freestanding (111)-oriented Hf0.5Zr0.5O2 thin film 3 cation layers thick, cut from the ferroelectric orthorhombic Pca2_1 phase, polar axis: c, ordering: alternate Hf/Zr planes, surface substitution: O → 2 F, count on each face: 4 per 45 Å² cell by HSE06 on r²SCAN+rVV10 geometries (remark: not checked against measurements; it may have no barrier to the lower form; only metastable) → vacuum level offset ΔE_vac (positive polar face minus negative polar face) -0.74 eV, ionization potential change ΔI compared with the bare slab (bulk valence band top to vacuum level, both faces averaged) 2.42 eV
freestanding (001)-oriented ZrO2 thin film 8 cation layers thick, cut from the ferroelectric orthorhombic Pca2_1 phase, polar axis ∥ c, adsorbate-free, P+ and P− faces refer to the as-cut slab by HSE06 on r²SCAN+rVV10 geometries (remark: not checked against measurements; the film left that phase as it relaxed, and what it became depends on the search) → vacuum level offset ΔE_vac (positive polar face minus negative polar face) 0.00 eV